First-principles data

According to r²SCAN, a filled skutterudite UFe4P12(110) slab (terminated by a half-occupied layer of Fe2P2, with 2 P beneath, from the bulk band edges) has an E_vac − E_CBM of 4.63 eV.

According to r2SCAN with HSE06 band edges, Li replacing Sr in pseudowollastonite-type SrSiO3 (site 8f at 0.09 0.24 0.5) (remark: further charges may be stable) has a number of unpaired spins in charge state 0 of 1 and a number of unpaired spins in charge state -1 of 0.00.

According to r2SCAN with HSE06 band edges, a native Hg interstitial in HgBeSe2 in I-42d (in the growth that favours it most) (remark: further charges may be stable) has a midgap formation energy of 1.97 eV.

According to PBE0, the Ca-vacancy pair (Ca_{Y}–V_{Y}) in cubic Y2O3 (remark: Ca_Y–v_Y(-4) may not be converged) has a binding energy of the complex (Ca_{Y}^{-} + V_{Y}^{3-} → (Ca_{Y}–V_{Y})^{4-}, energy released on pairing) of -0.94 eV.

According to r2SCAN with HSE06 band edges, a native F interstitial in SrYF5 in C2/c has a zero-phonon line for electron capture in charge state 0 of 7.38 eV, a Franck-Condon shift dFC for capture of an electron by a center of charge 0 of 3.25 eV, a photoluminescence peak energy for radiative recombination of a conduction-band electron with the defect in charge state 0 of 4.13 eV and an emission FWHM at 300 K for electron capture in charge state 0 of 1.08 eV.

According to r2SCAN with HSE06 band edges, a Pr-site vacancy in BaPr2Sc2O7 in P42/mnm (remark: further charges may be stable) has a zero-phonon line for electron capture in charge state -2 of 3.65 eV, a Franck-Condon shift dFC for capture of an electron by a center of charge -2 of 1.21 eV, an average phonon energy ⟨ħω⟩ for electron trapping at a defect of charge -2 of 53 meV, a HR factor S, lower limit (e⁻ capture, charge state -2) of 22.9, a classical energy barrier to non-radiative electron capture by the defect in charge state -2 of 1.24 eV and a photoluminescence peak energy for radiative recombination of a conduction-band electron with the defect in charge state -2 of 2.44 eV.

At the r²SCAN level, a TbAu2Si2(103) slab in I4/mmm (Au-terminated, with Si beneath) shows a surface energy of 0.88 J/m².

At the r2SCAN+rVV10 level, a random solid solution of Cd0.486Mg0.514Se in F-43m shows a heat of formation of -1.10 eV per atom.

At the r²SCAN level, an Ag3RhF6(100) slab in C2/m (F-terminated, with Ag beneath, from the bulk band edges) shows an E_vac − E_CBM of 5.12 eV.

At the r2SCAN+rVV10 level, Hf and S on each other's sites in HfS3 in P21/m (charge: 0) (remark: ends as another defect, in which an exchanged atom lies far from the site that it was given) shows an antisite pair formation energy (nearby sites) of 4.37 eV.

According to HSE, a monoclinic Ba2MgSi2O7(010) slab (terminated by 2 Ba, with 2 O beneath, from the bulk band edges) has an IP of 4.91 eV.

At the r2SCAN with HSE06 band edges level, N replacing O in double perovskite Ba2InSbO6 (in the growth that favours it most) shows an E_f(q = +1, EF = E_VBM) of 1.78 eV, an E_f(q = 0, EF = E_VBM) of 3.09 eV and an E_f(q = -1, EF = E_VBM) of 5.42 eV.